Computed values

low-cristobalite SiO2(101) (single-silanol coverage: 4.9 nm⁻²), band of the O-H stretch of weakly hydrogen-bonded OH bonded to Hf and Si (one mode per cell) at the reacting site after the step O-HfCl3* + iPrOH → O-HfCl2(OiPr)* + HCl (earlier: HfCl4 binds at O-H and loses Cl as HCl), simulation cell of 1.6 nm²; DFT (PBEsol) (remark: another conformer than in r2SCAN+rVV10; the product may have lower forms); mean length of the stretching bonds 0.996 Å
otherwise H-covered Si(110), band of the symmetric B-H stretch of BH2 bonded to Ge (one mode per cell) at the reacting site after the step BH3(g) → BH2* + H* (at two bonded surface atoms (bare Ge and bare Ge)), 1.3 nm² cell; rev-vdW-DF2 (remark: the product may have lower forms); mean length of the stretching bonds 1.199 Å